Crystal, Symmetry, Functional, Remark, E_f [eV/atom]
HfIr5In4, P4/mmm, DFT (r2SCAN), -, -0.38
YbCuIn5, P4/mmm, MACE-MPA-0 (machine-learned potential), -, -0.22
SrSnCuSe3, P21/m, PET-OMat-S (machine-learned potential), -, -0.84
ScVB2O6, R-3, DFT (PBEsol), -, -2.70
Sr2GeO2Te2, C2/m, MACE-MPA-0 (machine-learned potential), -, -1.70
C18H10Te4, P-1, DFT-LDA, doubtful: it includes the strain energy of another functional's geometry, 0.22
ZrPd5In, P4/mmm, rSCAN, doubtful: it includes the strain energy of another functional's geometry, -0.68
TaWIr3Co3, Amm2, DFT (PBEsol), -, -0.34
Na2InBS4, I-4, optPBE-vdW, -, -0.91
In4Ga2N3As3, P-4m2, DFT (r2SCAN), -, -0.08
Zr2V2Ge3, C2/m, DFT-LDA, doubtful: it includes the strain energy of another functional's geometry, -0.40
K2NaGeOF5, I4mm, hybrid DFT (HSE06), -, -2.64